{"compound": "gas-phase dissociation Mo(NtBu)2(NH2)⁻ → Mo(NtBu)2⁻ + NH2", "method": "ωB97M-V//ωB97X-D3(BJ)", "remark": "not checked against measurements", "dissociation energy (T = 0 K) [eV]": 3.90}
{"compound": "surface reaction TaCl(ads) → Ta(ads) + Cl(ads) on Al-terminated Al₃Ta(110)", "method": "harmonic transition-state theory on optB88-vdW//rev-vdW-DF2", "remark": "the same calculation in rev-vdW-DF2 missed its lab check on barriers", "200 °C forward rate constant, log10(k/s⁻¹)": 2.7, "300 °C forward rate constant, log10(k/s⁻¹)": 4.4, "400 °C forward rate constant, log10(k/s⁻¹)": 5.6, "base-10 logarithm of the per-site reverse rate constant in s⁻¹ at 300 °C and unit coverages": 11.3}
{"compound": "amorphous Ta₂O₅ with 4.7 OH per 100 Å² of surface", "system": "reaction O-H* + HfCl4 → O-HfCl3* + HCl at a full inhibitor layer of bis(dimethylamino)dimethylsilane (bound by SiMe2(NMe2)2 + H* → SiC4H12N* + C2H7N; 3.1 per nm²), less one molecule per cell,, 1.27 nm² surface unit cell", "method": "rev-vdW-DF2//r2SCAN+rVV10", "remark": "not checked against measurements; one patch of a glass that a learned potential made; other bonds change too; the slab has a lower form", "saddle-point energy relative to the isolated reactants [eV]": -0.14, "ΔE_TS, inhibited minus uninhibited surface, each at its best site [eV]": 1.00, "ΔE_r for non-interacting reactants going to non-interacting products [eV]": -0.10}
{"compound": "clean Si(111)-2×2 with adatoms", "system": "band of the umbrella of SnH3 bonded to Si (one mode per cell) at the reacting site after the step SnH4(g) → SnH3* + H* (at an adatom and the nearest rest atom (bare Si and bare Si)), 1.5 nm² supercell", "method": "DFT-PBEsol", "remark": "not checked against measurements; the product may have lower forms", "absolute IR intensity A per cell (E-field perpendicular to the surface) [km/mol]": 92}
{"compound": "t-phase HfO₂ (space group P42/nmc) with 6.25 cation% Y and 6.25 cation% Ta", "system": "zero pressure, one Hf₂₈Y₂Ta₂O₆₄ SQS", "method": "r2SCAN+rVV10", "remark": "not checked against measurements; the tetragonal cell is distorted, and is tetragonal only on average", "orientationally averaged ε_∞": 4.76}
{"compound": "a-InGaZnO₄ functionalized with OH at 6.9 groups/nm²", "system": "Ti atom (in Cl3Ti; bonded to 3 Cl, and to 2 O of the surface) of the adsorbed product of the step O-H* + TiCl4 → O-TiCl3* + HCl, at a coverage of 0.86/nm²", "method": "r2SCAN ΔSCF on r2SCAN+rVV10 geometries", "remark": "its lab check passed, but had no case like this; one small patch, and a learned potential made the glass; the surface is metastable, as it has a lower form; its calibration, in a metal, may not carry over; the product may have lower forms; less sure, as electrons probably drifted into a level that the hole pulls down; less sure for a transition metal in a compound", "Ti 2p3/2 XPS binding energy referred to the vacuum level of the surface before adsorption and calibrated to a single measured peak [eV]": 462.71}
{"compound": "aqueous-phase reaction of HF and H₃O⁺ with the Si cluster model Si(SiH₃)(OH)₂-SiH₃ that breaks the Si–Si bond", "system": "microsolvated by 3 additional H2O, c(preassociated etchant) = 1 mol/L, associative path", "method": "LC-ωPBE-D3(BJ)/SMD//B3LYP-D4", "remark": "this method missed its lab check; the change with temperature is unreliable", "log₁₀(k_TST/s⁻¹) per bond (80 °C, [preassociated etchant] = 1 M)": -5.2}
{"compound": "wurtzite gallium mononitride", "system": "Ag atom occupying a Ga lattice site, total spin moment of 2 μB in the 0 charge state and 1 μB in the -1 charge state", "method": "DD-r2SCAN + one-dimensional multiphonon theory with HSE06 coupling", "remark": "from an extrapolated curve; other routes probably dominate; such values missed their lab check badly, and real capture can be far faster", "σ_p (direct multiphonon, 300 K, q = -1) [cm²]": 5.1e-19}
{"compound": "V_O near the interface of orthorhombic Hf₀.₅Zr₀.₅O₂ with its (100) face on amorphous SiO₂", "system": "4.5 Å from interface 2 on the o-Hf₀.₅Zr₀.₅O₂ side, site with 1 Hf and 2 Zr neighbours", "method": "DFT-HSE06", "remark": "one site in one model; a metastable level; this method missed its lab check", "vertical level above valence band of orthorhombic Hf0.5Zr0.5O2 (charge 0 to -1) [eV]": 5.78, "lattice relaxation energy following the vertical 0 → -1 transition [eV]": 0.68, "vertical level above valence band of orthorhombic Hf0.5Zr0.5O2 (charge -1 to 0) [eV]": 4.25, "lattice relaxation energy following the vertical -1 → 0 transition [eV]": 0.86, "configuration-coordinate difference ΔQ between the 0 and -1 charge states [amu^½ Å]": 3.2}
{"compound": "RhO(chd) adsorbed on Rh(211)", "system": "chd: 1,3-cyclohexadiene", "method": "r2SCAN+rVV10//rev-vdW-DF2", "remark": "the same calculation in rev-vdW-DF2 missed its lab check; the slab's lower magnetic state isn't used", "formation energy (reference phases: Rh(s), CH₄(g), H₂O(g), H₂(g)) [eV]": 5.00}
{"compound": "unsupported 6-cation-layer HfO₂ (101) slab cleaved from the tetragonal P42/nmc phase", "system": "indexed on a 3.6 × 3.6 × 5.2 Å cell, bare, doped with 1 Ti for Hf per 45 Å² cell, dopants in the middle layers", "method": "r2SCAN+rVV10", "remark": "not checked against measurements", "mean effective coordination number (ECoN) of Ti": 4.2, "average Ti bond length [angstrom]": 1.897, "mean QTAIM charge of Ti [e]": 2.32, "avg. bond-vector change (far from dopants) [angstrom]": 0.05}
{"compound": "Mo(C₆H₆)* decomposition to Mo* + C₆H₆* on Mo(110) in the presence of 10.7 preadsorbed O per nm²", "system": "1.12 nm² surface supercell", "method": "harmonic transition-state theory on r2SCAN+rVV10//rev-vdW-DF2", "remark": "the same calculation in rev-vdW-DF2 missed its lab check on clean surfaces' barriers; the layer has a lower arrangement that the search missed; only an estimate, as no saddle converged", "200 °C forward rate constant, log10(k/s⁻¹)": -11.6, "300 °C forward rate constant, log10(k/s⁻¹)": -7.2, "400 °C forward rate constant, log10(k/s⁻¹)": -4.1}
{"compound": "HfN in the amorphous state", "system": "structure obtained by quenching the liquid", "method": "DFT-PBEsol", "remark": "a learned potential made the glass", "typical Hf–Hf nearest-neighbor distance [angstrom]": 2.97, "typical Hf→N NN distance [angstrom]": 2.10, "typical N–N nearest-neighbor distance [angstrom]": 2.72}
{"compound": "clean (0001) facet of Ru", "system": "reaction HfCp2Me2 → C12H15Hf* + H* (by C-H scission; HfCp2Me2 = bis(cyclopentadienyl)dimethylhafnium), 1.01 nm² surface unit cell", "method": "RPBE//r2SCAN+rVV10", "remark": "not checked against measurements", "reaction energy with the products still adsorbed, referenced to the separated reactants [eV]": 0.17}
{"compound": "zinc blende GaN with Ca on 8.33% of the cation sites and Zr on 8.33% of the cation sites", "system": "stress-free, one quasi-random Ga40Ca4Zr4N48 cell", "method": "DFT-PBEsol", "remark": "not checked against measurements", "unit-cell parameter a [angstrom]": 4.595}
{"compound": "bare W(110)", "system": "pentanenitrile adsorbed, 1.13 nm² cell", "method": "r2SCAN+rVV10", "shortest nitrogen–tungsten distance, from the molecule to the surface [angstrom]": 2.01, "shortest carbon–tungsten distance, from the molecule to the surface [angstrom]": 2.19, "percentage elongation of the most stretched C-N bond of the adsorbate [%]": 20, "Q_Bader(adsorbate) [e]": -1.48}
{"compound": "an interstitial H2 molecule in amorphous Ga-Zn oxide (Ga:Zn = 1:2)", "method": "HSE06 (relaxed in HSE06)", "remark": "a learned potential made the glass; not checked against measurements", "H₂ dissociation barrier standard deviation (lowest single hop to M–H + OH, over sites next to voids, defect charge 0) [eV]": 0.20, "standard deviation of the lowest single-hop H₂ migration barrier over void-adjacent sites in charge state 0 [eV]": 0.32}
{"compound": "B2 RuAl", "space_group": "Pm-3m", "system": "Mn on Ru's site", "method": "DFT-r2SCAN", "remark": "not checked against measurements", "triply degenerate eigenvalue of the elastic dipole tensor (> 0 for dilatation of the crystal) [eV]": 2.0}
{"compound": "the reaction Ti(NH)I2* → TiI2* + NH* on N/Ti-terminated TiN(100)", "method": "optB88-vdW//rev-vdW-DF2", "remark": "the same calculation in rev-vdW-DF2 missed its lab check; the saddle has no imaginary mode on a rigid slab", "E_a from the adsorbed reactant [eV]": 2.51}
{"compound": "clean Ta(110) single-crystal surface", "system": "ordered monolayer of the thiol C6H6S (R-SH → RS* + ½ H2, R = phenyl)", "method": "rev-vdW-DF2", "remark": "not checked against measurements; a small difference, which magnifies errors; at one density or more, a packing with broken molecules is lower, so the layer may not last", "energy change per molecule added on taking the packing density from 3.72 to 4.35 per nm² (negative if energy is released) [eV]": -2.4}
{"compound": "the gas-phase dissociative ionization e⁻ + VOCl3 → VOCl2⁺ + Cl + 2 e⁻", "method": "r2SCAN-D4//ωB97X-D3(BJ)", "remark": "not checked against measurements", "thermochemical threshold E_th(0 K) [eV]": 13.24}
{"compound": "an adlayer of N(CH3)2 on Si/Ti-terminated Ti5Si3(0001)", "system": "1.44 nm² cell", "method": "rev-vdW-DF2", "remark": "a forced packing, past saturation", "work function for an areal density of 6.3 adsorbates per nm² [eV]": 3.48, "layer-averaged Bader charge of the adsorbates at a surface density of 6.3 nm⁻² [e]": -0.52}
{"compound": "α-cristobalite SiO2(101) with 4.9 single silanols per nm²", "system": "surface O atom (bonded to H and Si, and to Al of the adsorbate; donating an H bond to O; level with the adsorbate-free surface's top heavy atom) beside intact adsorbed AlEt3, coverage 0.61 per nm²", "method": "r2SCAN+rVV10", "bond length d(O-H) [angstrom]": 0.97, "bond length d(O-Si) [angstrom]": 1.66, "O–Al bond length to the adsorbate [angstrom]": 2.00, "hydrogen-bond distance from the donated H to the O acceptor [angstrom]": 2.17}
{"compound": "interstitial carbon impurity just beneath the (100) face of palladium", "system": "C areal density 1.6 nm⁻², energetically preferred site between 2.15 and 4.3 Å deep", "method": "rev-vdW-DF2", "lowest of three vibrational eigenfrequencies with only the C atom free to move [cm⁻¹]": 496, "ν_mid(C) (middle of 3 modes, fixed host) [cm⁻¹]": 506, "largest of the three carbon vibration frequencies in the rigid-lattice approximation [cm⁻¹]": 509}